| formula | case | theory | remark | result |
|---|---|---|---|---|
| amorphous Al3O3N | reaction Al-N + NH3 → Al-NH2 + H-N of one molecule with one Al-N bond, at one 1.88 Å bond picked for a low transition state and for a low product, with the attacked Al bonded to 4 O and 1 N, and the leaving N to 4 Al at angles of 89°, 109° and 110° to the bond, before the molecule comes | r2SCAN+rVV10 | a learned potential made the glass | Bader charge on Al at the site of attack 2.49 e; partial charge (Bader) on the leaving N -2.37 e |
| amorphous HfAl2O5 | reaction Al-O + H2 → Al-H + H-O of one molecule with one Al-O bond, at one 1.66 Å bond picked for a low transition state, with the attacked Al bonded to 4 O, and the leaving O to 2 Al at an angle of 139° to the bond, in the product | r2SCAN+rVV10 | a learned potential made the glass; other bonds change too; the attacked bond doesn't fully break | Bader charge on Al at the site of attack 2.48 e; partial charge (Bader) on the leaving O -1.56 e; partial charge (Bader) on the attacking H of the molecule -0.75 e; atoms-in-molecules (AIM) net charge of the transferred hydrogen 0.67 e |
| vitreous Al₂SiO₅ | reaction Al-O + NH3 → Al-NH2 + H-O of one molecule with one Al-O bond, at one 1.8 Å bond picked as typical, with the attacked Al bonded to 4 O, and the leaving O to 1 Si and 2 Al at angles of 92° and 138° to the bond, before the molecule comes | r2SCAN+rVV10 | a learned potential made the glass | Bader charge on Al at the site of attack 2.49 e; partial charge (Bader) on the leaving O -1.67 e |